Computed values

amorphous In-Zn-O with In:Zn = 2:1, Zn atom (bonded to 4 O; 3.52 Å from the defect) at an O vacancy holding two H (charge +2; as one H on metal and a hydroxyl; the missing O was bonded to 1 In and 2 Zn; nearest metals Zn at 1.7 Å, In at 2.1 Å, Zn at 2.5 Å, In at 3.4 Å and In at 3.5 Å) / LAK on r²SCAN geometries (remark: such values missed their lab check; a learned potential made the glass; the sign means little, as η is near 1) / ⁶⁷Zn quadrupolar coupling constant C_Q: 17.1 MHz
amorphous Ga-Zn-O with Ga:Zn = 1:5, Ga atom (bonded to 4 O; 3.13 Å from the defect) at an O vacancy (charge +2; the missing O was bonded to 1 Ga and 2 Zn; nearest metals Zn at 2.2 Å, Zn at 2.3 Å, Ga at 2.7 Å, Ga at 3.1 Å and Zn at 3.3 Å) / r2SCAN meta-GGA (remark: such values missed their lab check; a learned potential made the glass; includes a lasting rearrangement of the glass) / ⁷¹Ga C_Q: -10.1 MHz / EFG asymmetry parameter η: 0.77
a-InGaZnO (In:Ga:Zn = 1:3:6), Zn atom (bonded to 4 O; 4.00 Å from the defect) at interstitial H (charge +1; as a hydroxyl; nearest metals Zn at 2.4 Å, Zn at 2.4 Å, Zn at 2.5 Å, Ga at 2.6 Å and Zn at 2.6 Å) / LAK on r²SCAN geometries (remark: such values missed their lab check; a learned potential made the glass) / ⁶⁷Zn quadrupolar coupling constant C_Q: -14.9 MHz
HZO (P2_1), point defect Ag_Zr, an ordered alloy / DD-RSH-CAM / highest thermodynamically stable charge state: 1 e / lowest stable defect charge state: -3 e